First-principles data

When BaSn₃S₄ [R-3m, No. 166] is calculated with r²SCAN+rVV10, the magnetic moment is 0.00 μB per atom.
We ran DFT (r2SCAN) on ZrVMo [Imma, No. 74] and found that its magnetic moment is 0.00 μB per atom.
When Tm₅In₂Bi₂ [Cmce, No. 64] is calculated with DFT (r2SCAN) (remark: 4f moments left out; the magnetic order is undecided), the magnetic moment is 0.08 μB per atom.
When Ti₂V₂C₃ [C2/m, No. 12] is calculated with DFT (r2SCAN), the magnetic moment is 0.00 μB per atom.
We ran DFT (r2SCAN) on K3Li3P2 [R-3m] and found that its magnetic moment is 0.00 μB per atom.
When palmierite-type strontium orthovanadate is calculated with r²SCAN+rVV10, the magnetic moment is 0.00 μB per atom.
When AgGaTeSe [I2₁2₁2₁, No. 24] is calculated with r²SCAN+rVV10, the magnetic moment is 0.00 μB per atom.
When Th2OsSn [P21/m] is calculated with r²SCAN+rVV10, the magnetic moment is 0.00 μB per atom.
When Bi₂S₆O₂₁ [P-1, No. 2] is calculated with r²SCAN+rVV10, the magnetic moment is 0.00 μB per atom.
We ran DFT (r2SCAN) on Mg₃NF₃ [Pm-3m, No. 221] and found that its magnetic moment is 0.00 μB per atom.
When Gd₃ScO₆ [Ia-3, No. 206] is calculated with hybrid DFT (HSE06), the magnetic moment is 0.00 μB per atom.
We ran DFT (r2SCAN) on Fe₃Pd₄Cu [P4/mmm, No. 123] and found that its magnetic moment is 1.38 μB per atom.
When barium dititanate [Pnma, No. 62] is calculated with r²SCAN+U, the magnetic moment is 0.00 μB per atom.
When MgInAlS₄ [I-4, No. 82] is calculated with r²SCAN+rVV10, the magnetic moment is 0.00 μB per atom.
When Ba₂Ru₂O₇ [Ima2, No. 46] is calculated with DFT (r2SCAN), the magnetic moment is 0.00 μB per atom.
When Fe₃Ga₃Ge₂ [P-1, No. 2] is calculated with DFT (r2SCAN), the magnetic moment is 0.00 μB per atom.